{"compound": "3C-silicon carbide", "space_group": "No. 216", "system": "cadmium substitutional on carbon (Cd_C), charge +4, defect conc. 1E20 cm-3, w/o free-carrier scattering", "method": "PBEsol (partly with r2SCAN force constants) + T-matrix and Boltzmann transport", "remark": "the same calculation in r2SCAN missed its lab check on dopants that give free carriers; from a small supercell, whose images affect the defect strongly", "lattice thermal conductivity at 300 K (with only the defect's mass change) [W/(m K)]": 183}